Crystal & Space group & Theory & Result \\
\hline
BaNiRhSb2 & I-4m2 & r²SCAN & imaginary dielectric function ε_2 (interband only) at 0.5 eV 28; imaginary dielectric function ε_2 (interband only) at 0.75 eV 21; imaginary dielectric function ε_2 (interband only) at 1 eV 24; imaginary dielectric function ε_2 (interband only) at 1.25 eV 22; imaginary dielectric function ε_2 (interband only) at 1.5 eV 12; imaginary dielectric function ε_2 (interband only) at 2 eV 9.5 \\
Rb2TeOF4 & Cmcm, orthorhombic & r²SCAN & electron effective mass m* 2.00 m_e \\
Ba2ZnSbO6 & R-3m, rhombohedral & HSE & theoretical smallest direct gap 0.99 eV; theoretical fundamental gap including spin–orbit effects 0.93 eV \\
LaScMg2 & P4/mmm, tetragonal & r²SCAN & ⟨ε_2^inter⟩ (800–2500 nm) 37 \\
Sc3In3UTe8 & R-3m, rhombohedral & r²SCAN+rVV10 & U 5f orbital occupancy per atom 2.9; uranium 5f band centre (filled states only, Fermi level at zero) -0.67 eV; Te 5s orbital occupancy per atom 1.7; tellurium 5s band centre (filled states only, Fermi level at zero) -11.13 eV; Te 5p orbital occupancy per atom 4.5; tellurium 5p band centre (filled states only, Fermi level at zero) -2.70 eV \\
Ba7Sr5W4N16 & P21, monoclinic & r²SCAN with spin–orbit coupling & valence-band spin splitting 0.00 meV; spin splitting Δ_CB 0.00 meV \\
RbYBe2Br8 & R-3, rhombohedral & r²SCAN+rVV10 & nearest-neighbour Be–Br distance 2.09 angstrom; nearest-neighbour Y–Br distance 2.80 angstrom; nearest-neighbour Rb–Br distance 3.76 angstrom \\
Gd2CuZnAs2O2 & P-4m2, tetragonal & r²SCAN & nearest-neighbour Gd–O distance 2.27 angstrom; nearest-neighbour Cu–As distance 2.50 angstrom; nearest-neighbour Zn–As distance 2.50 angstrom \\
Co3PdAl4 & P4/mmm & r²SCAN & ΔE_f -0.61 eV per atom \\
Rb2NaZrOF5 & I4mm, tetragonal & r²SCAN & ΔE_hull 11 meV/atom; atomization energy per atom 4.92 eV per atom; density ρ 3.99 g/cm³ \\
MnPd7 & Fm-3m & r²SCAN & Mn 3d orbital occupancy per atom 5.4; manganese 3d band centre (filled states only, Fermi level at zero) -3.03 eV; Pd 4d orbital occupancy per atom 9.3; palladium 4d band centre (filled states only, Fermi level at zero) -2.65 eV \\
Sn3Se3S & P21/m, monoclinic & r²SCAN+rVV10 & N(E_F) 0.021 per eV per atom \\
ScNiSi3 & Cmmm, orthorhombic & r²SCAN & nearest-neighbour Ni–Si distance 2.18 angstrom; nearest-neighbour Sc–Si distance 2.89 angstrom \\
Ca2Ag3Zn4 & Fmmm & r²SCAN & average Bader charge of Ca 1.37 e; average Bader charge of Ag -0.51 e; average Bader charge of Zn -0.31 e \\
BaSc2Bi2S & P4/mmm, tetragonal & r²SCAN+rVV10 & reflectivity (450 nm) 45 %; reflectivity (550 nm) 44 %; reflectivity (633 nm) 38 %; reflectivity (650 nm) 37 % \\
ZrCoPtIn & F-43m, cubic & r²SCAN & ΔE_f -0.66 eV per atom \\